When the reaction Hf(GeH₃)Cl₃(g) + e⁻ → Hf(GeH₃)Cl₂⁺(g) + Cl⁻(g) + e⁻ is calculated with PBE0-D3(BJ)//ωB97X-D3(BJ) (remark: not checked against measurements), the thermochemical threshold energy at 0 K is 9.17 eV. We ran r2SCAN-D4//ωB97X-D3(BJ) on I⁻ formation from gas-phase InI by electron attachment with loss of atomic In (remark: not checked against measurements) and found that its thermochemical threshold energy at 0 K is 0.26 eV. When the gas-phase dissociative electron attachment e⁻ + SnMe3(NMe2) → SnMe2(NMe2)⁻ + CH3 is calculated with r2SCAN-D4//ωB97X-D3(BJ) (remark: not checked against measurements), the thermochemical threshold energy at 0 K is 0.87 eV. We ran B2GP-PLYP-D3(BJ)//ωB97X-D3(BJ) on dissociative ionization of gaseous B(OH)₂ by electron impact to give B(OH) + OH⁺ + 2 e⁻ (remark: not checked against measurements) and found that its thermochemical threshold energy at 0 K is 17.18 eV. We ran CCSD(T)//ωB97X-D3(BJ) on the electron-attachment-induced cleavage of vapor-phase InFBr₂ into neutral InBr₂ and the atomic fluorine anion (remark: not checked against measurements) and found that its thermochemical threshold energy at 0 K is 1.18 eV. We ran B2GP-PLYP-D3(BJ)//ωB97X-D3(BJ) on the gas-phase dissociative ionization e⁻ + SiHBr2 → SiBr2 + H⁺ + 2 e⁻ (remark: not checked against measurements) and found that its thermochemical threshold energy at 0 K is 15.58 eV. We ran ωB97M-V//ωB97X-D3(BJ) on the gas-phase dissociative electron attachment e⁻ + Al(hfac) → Al⁻ + hfac (hfac: hexafluoroacetylacetonato) (remark: not checked against measurements) and found that its thermochemical threshold energy at 0 K is 5.02 eV. We ran PBE0-D3(BJ)//ωB97X-D3(BJ) on the gas-phase electron-impact dissociative ionization e + FeCl₂(CO)₃ → FeCl(CO)₃⁺ + Cl + 2e (remark: not checked against measurements; a ground state's spin is unsure) and found that its thermochemical threshold energy at 0 K is 10.45 eV. We ran B2GP-PLYP-D3(BJ)//ωB97X-D3(BJ) on the electron-attachment-induced cleavage of vapor-phase BF₃ into neutral BF₂ and the atomic fluorine anion (remark: not checked against measurements) and found that its thermochemical threshold energy at 0 K is 3.89 eV. When the gas-phase dissociative ionization e⁻ + Al(OEt)2 → Al(OEt) + OEt⁺ (rearranged) + 2 e⁻ is calculated with r2SCAN-D4//ωB97X-D3(BJ) (remark: not checked against measurements), the thermochemical threshold energy at 0 K is 9.21 eV. When the gas-phase dissociative ionization e⁻ + ScH(OMe)2 → Sc(OMe)2⁺ + H + 2 e⁻ is calculated with r2SCAN-D4//ωB97X-D3(BJ) (remark: not checked against measurements), the thermochemical threshold energy at 0 K is 8.55 eV. We ran PBE0-D3(BJ)//ωB97X-D3(BJ) on gas-phase negative ion formation via e⁻ + WS₃ → WS₂⁻ + S (remark: not checked against measurements) and found that its thermochemical threshold energy at 0 K is 2.22 eV. When the gas-phase electron-impact dissociative ionization e + WFCl₂ → WCl₂⁺ + F + 2e is calculated with B2GP-PLYP-D3(BJ)//ωB97X-D3(BJ) (remark: not checked against measurements), the thermochemical threshold energy at 0 K is 13.67 eV. When the gas-phase ion-pair formation e⁻ + Si(tBu)F3 → Si(tBu)F2⁺ + F⁻ + e⁻ is calculated with PBE0-D3(BJ)//ωB97X-D3(BJ) (remark: not checked against measurements), the thermochemical threshold energy at 0 K is 10.86 eV. We ran PBE0-D3(BJ)//ωB97X-D3(BJ) on the gas-phase DEA pathway of VO(OH)₃ with VO(OH)₂⁻ as the ionic fragment and OH as the neutral fragment (remark: not checked against measurements) and found that its thermochemical threshold energy at 0 K is 2.63 eV. When the gas-phase dissociative electron attachment e⁻ + RuO2H → Ru(O)H⁻ + O is calculated with PBE0-D3(BJ)//ωB97X-D3(BJ) (remark: not checked against measurements; a ground state's spin is unsure), the thermochemical threshold energy at 0 K is 3.62 eV.